Calculated properties

formula	space group	system	functional	theoretical smallest direct bandgap minus fundamental bandgap of an isolated layer [eV]	depth of the highest occupied state below the vacuum level in an isolated layer [eV]	ΔE_vac across an isolated layer [eV]	theoretical band gap increase from bulk to freestanding monolayer [eV]	net sheet magnetisation of a free-standing layer [μB per nm²]
moncheite (PtTe2)	-	orbitals: Pt Te	r2SCAN+D4	0.53	4.88	0.00	0.81	0
ScInTe3	Cmc21, no. 36	orbitals: In Sc Te	r2SCAN+rVV10	0.16	5.44	0.00	0.09	0
ZnIn2TeS3	Pm, no. 6	orbitals: In S Te Zn	r2SCAN+rVV10	0.00	4.991	0.04	0.16	0
UBr3F	C2/m, no. 12	-	r2SCAN+D4	0.04	6.35	0.00	0.07	8.1